| Crystal | Space group | System | Functional | Result |
|---|---|---|---|---|
| zinc-blende InSb | - | fluorine interstitial | HSE | nearest-neighbor F-Sb distance (charge state +1) 2.06 Å; nearest-neighbor F-In distance (charge state -1) 2.42 Å |
| rhombohedral Sb2Te3 | R-3m | interstitial F | r2SCAN+rVV10 | nearest-neighbor F-Sb distance (charge state -1) 2.04 Å |